compound; space group; functional; shear modulus [GPa]; Young's modulus of elasticity [GPa]
LiS2Y; No. 166; DFT (r2SCAN); 31; 77
Mg5Sb12Sn6Zn; No. 1; DFT (r2SCAN); 20; 51